Simulation summary

DFT-PBEsol run on Ba5Cd (C2/m) finished: formation energy = -0.09 eV per atom
hybrid DFT (HSE06) run on AgRbK2Cl4 (P2/m) finished: volume = 31.7 Å³ per atom
hybrid DFT (HSE06) run on GaAlNSb (P3m1) finished: density of states within about 0.2 eV of the Fermi level = 0.275 states/eV per atom, mean Fermi velocity = 5.361 10⁵ m/s
DFT (LDA) run on NiCd3 (Pm-3m) finished: volume = 16.3 Å³ per atom
SevenNet-l3i5 (machine-learned potential) run on MgCdRh8Zn4Sn2 (I4/mmm) (remark: without LO-TO splitting) finished: highest zone-center phonon frequency = 268 cm⁻¹
optB88-vdW run on Mg2ZnSb2 (P3m1) finished: density of states within about 0.2 eV of the Fermi level = 0.109 states/eV per atom
DFT-PBEsol run on NbMnCoPt (Pmmm) finished: density = 12.65 g/cm³, mean distance to the nearest neighbour = 2.631 Å, lattice constant a = 3.625 Å, lattice constant b = 3.813 Å, lattice constant c = 3.817 Å, mean distance from the Nb site to its 12 nearest neighbours = 2.653 Å
WC run on Hf5In2N3 (R-3m) finished: density of states within about 0.2 eV of the Fermi level = 0.339 states/eV per atom
DFT (r2SCAN) run on Ag2CuAlTe4 (I-4) finished: density of states within about 0.2 eV of the Fermi level = 0.688 states/eV per atom
MACE-MPA-0+D3(BJ) (machine-learned potential) run on MgGa2SnO6 (P-3m1) finished: shear modulus (Hill average) = 36.17 GPa, Young's modulus (Hill average) = 89.71 GPa, elastic constant C11 = 236.4 GPa, elastic constant C12 = 88.85 GPa, elastic constant C13 = 21.07 GPa, elastic constant C33 = 30.70 GPa
hybrid DFT (HSE06) run on SrTa2O6 (P-31m), (10-10) biaxial strain, ε = -1.2% finished: theoretical band gap = 6.02 eV [experimental value: unstrained SrTa2O6 (phase not stated): band gap = 4.4 eV (powder)]
DFT (r2SCAN) run on Co2PdFe4 (I4mm), -1.6% biaxial strain in the (110) plane finished: net magnetic moment = 2.17 μB per atom
DFT-PBEsol run on YLuAu6 (Pmm2), +1.5% uniaxial strain along [001] finished: volume = 18.9 Å³ per atom
PET-OMat-S (machine-learned potential) run on Ag2CuIn4 (C2/m) finished: bulk modulus = 53 GPa
PBEsol+D3(BJ) run on α-Al4SiC4, at 4.5 GPa finished: mean electron effective mass = 0.32 electron masses
hybrid DFT (HSE06) run on Cu2HgSnTe4 (Ama2) finished: theoretical band gap = 0.46 eV